DFT results

compound & system & functional & remark & result \\
\hline
bare Co(0001) & reaction NMe2* + H* → HNMe2 (ligand's removal by adsorbed hydrogen; following HNMe2 → NMe2* + H*), 0.84 nm² cell & rev-vdW-DF2//r2SCAN+rVV10 & not checked against measurements & energy change of reaction, final state = separated products 1.03 eV; E_rxn, adsorbed final state, no desorption -0.05 eV; E_des of the gaseous product 1.07 eV \\
the reaction Al(CH3)3* → Al(CH3)2* + CH3* on Al/Rh-terminated RhAl(110) precovered with 15.8 Al per nm² & 1.01 nm² cell & r2SCAN+rVV10//rev-vdW-DF2 & this method puts whole depositions too far uphill; the surface itself rearranges & energy of reaction with all species adsorbed separately -0.11 eV \\
reaction Hf(Cp)* → Hf* + (Cp)* on Si-terminated HfSi(210) (axes b < c < a) & - & r2SCAN+rVV10//rev-vdW-DF2 & this method puts whole depositions too far uphill & energy of reaction with all species adsorbed separately 1.83 eV \\
hydroxylated monoclinic HfO2(-111), with 2.3 terminal OH, 2.3 bridging OH and 2.3 H2O per nm² & reaction O-H* + HfCl4 → O-HfCl3* + HCl (first ligand exchange), 1.31 nm² cell & HSE06-D3(BJ)//r2SCAN+rVV10 & not checked against measurements & energy of reaction ΔEr at the most favourable site studied (reactants and products both separated) -2.16 eV \\
elementary step CH3C(CH2)NH2* + * → CH2C(CH2)NH2* + H* on NiAl(100) with Al termination & - & optB88-vdW//rev-vdW-DF2 & not checked against measurements & energy of reaction with all species adsorbed separately 0.16 eV \\
H-Ge(110) surface with each top Ge atom singly terminated & etch step (*Ge)(*GeH)2Ge• + PF5(g) → (*Ge)(*GeH)2GeF + PF4(g) (the dangling bond taking F from PF5), computational cell spanning 1.36 nm² in the surface plane & HSE06-D3(BJ)//r2SCAN+rVV10 & not checked against measurements & ΔE (separated reactants → separated products) 0.72 eV; energy of the adsorbed products relative to the separated reactants 0.37 eV; desorption energy of the gas-phase product 0.35 eV \\
CH3CH2OH* → CH3CH2O* + H* on Ru(0001) precovered with 2.9 CH2CHCH2/nm² & 1.02 nm² of surface per periodic cell & rev-vdW-DF2 & not checked against measurements & energy of reaction with all species adsorbed separately -0.75 eV \\
reaction Al(acac)Cl* → Al(acac)* + Cl* on Al/Cu-terminated θ-CuAl2(101) & acac: acetylacetonate & rev-vdW-DF2 & this method puts whole depositions too far uphill & energy of reaction with all species adsorbed separately 0.63 eV \\
a-MgSiO3 & reaction Si-O + HCl → Si-Cl + H-O of one molecule with one Si-O bond, min. found across such bonds & PBE0-D3(BJ) on r2SCAN+rVV10 geometries & the same calculation in r2SCAN+rVV10 missed its lab check on reaction energies; a learned potential made the glass; the search is unsure in glasses with a metal & ΔE_rxn (vs. free molecule + empty glass, negative = favourable) 0.10 eV \\
surface reaction CCCC_ads → CCC_ads + C_ads at the Al/Ru-terminated (110) surface of RuAl & - & optB88-vdW//rev-vdW-DF2 & not checked against measurements & energy of reaction with all species adsorbed separately -0.06 eV \\
surface reaction H2O(ads) → OH(ads) + H(ads) on Cp-covered Ir(111) (1.9 Cp nm⁻²) & 1.61 nm² of surface per periodic cell & optB88-vdW//rev-vdW-DF2 & not checked against measurements; the layer rearranges into a lower form than its reference; the layer has a lower arrangement that the search missed & energy of reaction with all species adsorbed separately -0.02 eV \\
reaction Al(C2H5)(hfac)* → Al(hfac)* + C2H5* on Al/Cu-terminated η2-CuAl(001) (axes b < c < a) & hfac: hexafluoroacetylacetonate & rev-vdW-DF2 & this method puts whole depositions too far uphill & energy of reaction with all species adsorbed separately 0.56 eV \\
the reaction CHCF2* → CCF2* + H* on Rh(100) & - & optB88-vdW//rev-vdW-DF2 & not checked against measurements & energy of reaction with all species adsorbed separately -0.34 eV \\
cleavage of the ring–SiI bond in cyclo[C(CH2CH3)(SiI)CHCHCHCH]*, giving (EtCp)* and SiI*, on the (010) face of NiSi terminated by Ni/Si (axes b < a < c) & - & RPBE//rev-vdW-DF2 & not checked against measurements & energy of reaction with all species adsorbed separately -0.65 eV \\
clean InAs(110) surface & etch step (*As)2(*AsF)InF → the surface without it + InF(g) (InF leaving; once the site has reacted with 1 F2), simulation cell with a 1.57 nm² cross-section parallel to the surface & rev-vdW-DF2//r2SCAN+rVV10 & not checked against measurements & ΔE_rxn including desorption of the products 1.65 eV; desorption energy (E_des) of the gas-phase product 1.35 eV \\
elementary step cyclo[CH2CH2CH2CH2CHCH]* → cyclo[CH2CH2CH2CHCHCH]* + H* on h-MoSi2(10-11) with Si termination & - & rev-vdW-DF2 & not checked against measurements & energy of reaction with all species adsorbed separately 0.53 eV \\
pristine GaAs(110) & etch step *GaF + HF(g) → *GaF-F + H (on 1 As) (HF splitting its H-F bond; once the site has reacted with 1 HF), computational cell spanning 1.35 nm² in the surface plane & RPBE//r2SCAN+rVV10 & not checked against measurements; other bonds change too; the product isn't quite the equation's & product energy relative to the separated reactants -0.28 eV \\
reaction SiH3Cl* → SiH3* + Cl* on Si-terminated PtSi(011) (axes b < a < c) precovered with 3.8 CH2CHCH2 per nm² & 1.58 nm² of surface per periodic cell & RPBE//rev-vdW-DF2 & not checked against measurements & energy of reaction with all species adsorbed separately -0.77 eV \\
a-WO3 & reaction W-O + HBr → W-Br + H-O of one molecule with one W-O bond, at one 1.7 Å bond picked for a low transition state, with the attacked W bonded to 5 O, and the leaving O to 1 W & r2SCAN+rVV10 & this method missed its lab check on reaction energies; a learned potential made the glass; other bonds change too; its cells are open ones, with large voids; the search is unsure in glasses with a metal; the attacked bond doesn't fully break & ΔE_rxn (vs. free molecule + empty glass, negative = favourable) -1.15 eV \\
Si(110), with one H on each top Si atom & etch step (*Si)(*SiH)2SiF + H2O2(g) → (*SiH)2SiF(OH) + *Si(OH) (H2O2 breaking the Si-Si back bond), 1.25 nm² cell & rev-vdW-DF2//r2SCAN+rVV10 & not checked against measurements & product energy relative to the separated reactants -4.53 eV \\
a-As2Se3 & reaction As-As + HCl → As-Cl + H-As of one molecule with one As-As bond, one 2.5 Å bond taken as representative, with the attacked As bonded to 2 Se and 1 As and the leaving As bonded to 2 Se and 1 As at angles of 89° and 101° to the bond & r2SCAN on r2SCAN+rVV10 geometries & the same calculation in r2SCAN+rVV10 missed its lab check on reaction energies; a learned potential made the glass & ΔE_rxn (vs. free molecule + empty glass, negative = favourable) 0.65 eV \\
dmap* + HCOOH* → Hdmap* + HCOO* on Cu(111) & Hdmap: 1-dimethylamino-2-propanol, dmap: 1-dimethylamino-2-propoxide & optB88-vdW//rev-vdW-DF2 & not checked against measurements & energy of reaction with all species adsorbed separately -0.11 eV \\
CH3NC(CH3)NCH2 ligand loss from Co(CH3NC(CH3)NCH2)(Me-amd)* to give Co(Me-amd)* and CH3NC(CH3)NCH2* on the Co/Si termination of CoSi2(110) & Me-amd: N,N'-dimethylacetamidinate & r2SCAN+rVV10//rev-vdW-DF2 & this method puts whole depositions too far uphill & energy of reaction with all species adsorbed separately -2.36 eV \\
reaction Ta(NH2)Cp2* → Ta(NH2)(Cp)* + (Cp)* on N-terminated ε-TaN(10-11) & - & RPBE//rev-vdW-DF2 & this method puts whole depositions too far uphill & energy of reaction with all species adsorbed separately -0.71 eV \\